compound & symmetry & functional & remark & result \\
\hline
Rb$_2$S$_4$SnSr & I$\bar{4}$2m & r2SCAN & doubtful & direction-averaged hole mass m$_h$ (harmonic mean) 2.161 m_0 \\
Na4H2O2BrCl & Pm & PBEsol+D3 & doubtful & direction-averaged hole mass m$_h$ (harmonic mean) 1.191 m_0 \\
KBeSb & P63/mmc & TASK & - & direction-averaged hole mass m$_h$ (harmonic mean) 0.281 m_0 \\
MgP2 & Pna21 & HLE17 & - & direction-averaged hole mass m$_h$ (harmonic mean) 1.072 m_0 \\
AsCd$_2$N$_3$Si$_2$ & C2 & PBEsol & doubtful: the gap is so narrow that the bands may be inverted & direction-averaged hole mass m$_h$ (harmonic mean) 0.697 m_0 \\
Rb4Br3I & Cmmm & r²SCAN+SOC & doubtful & direction-averaged hole mass m$_h$ (harmonic mean) 1.762 m_0 \\
AgMg2AlSe4 & I-42m & PBEsol & doubtful & direction-averaged hole mass m$_h$ (harmonic mean) 0.544 m_0 \\
AsBe$_2$PSr & I4mm & PBEsol & - & direction-averaged hole mass m$_h$ (harmonic mean) 0.173 m_0; VRH shear modulus G 37.55 GPa; aggregate Young's modulus Y (VRH) 95.76 GPa; C11 173.9 GPa; C12 11.83 GPa \\
CsKRbSb & F$\bar{4}$3m & PBEsol+D3 & - & direction-averaged hole mass m$_h$ (harmonic mean) 0.696 m_0 \\
ClF$_6$Rb & R$\bar{3}$m & optB88-vdW & doubtful & direction-averaged hole mass m$_h$ (harmonic mean) 4.419 m_0 \\
Li$_2$NaSb & R3m & SG4 & doubtful & direction-averaged hole mass m$_h$ (harmonic mean) 0.243 m_0 \\
SSe$_2$Y$_2$ & Immm & r2SCAN & - & direction-averaged hole mass m$_h$ (harmonic mean) 0.444 m_0 \\
ScAsO4 & P21/c & r2SCAN & - & direction-averaged hole mass m$_h$ (harmonic mean) 2.068 m_0; VRH shear modulus G 120.8 GPa; aggregate Young's modulus Y (VRH) 303.5 GPa; polycrystalline Poisson's ratio ν (Hill average) 0.256; aggregate compressional wave velocity V$_P$ 8.686 km/s \\
ordered K$_{1.5}$Na$_{0.5}$HOCl & Pm & LDA & - & direction-averaged hole mass m$_h$ (harmonic mean) 2.342 m_0 \\
ordered Si$_{0.5}$Ge$_{0.5}$BiSe$_3$ & P31m & HSE06+D3(BJ) & - & direction-averaged hole mass m$_h$ (harmonic mean) 0.326 m_0; VRH shear modulus G 17.52 GPa; aggregate Young's modulus Y (VRH) 44.69 GPa; maximum zone-centre vibrational frequency of the computational cell 462.3 cm⁻¹; formation energy referenced to the P$\bar{3}$1m phases of SiBiSe$_3$ and GeBiSe$_3$ -1.061 meV per atom; polycrystalline Poisson's ratio ν (Hill average) 0.276 \\
Ag$_3$Cl$_2$I$_2$Na & C2 & SG4 & - & direction-averaged hole mass m$_h$ (harmonic mean) 0.787 m_0 \\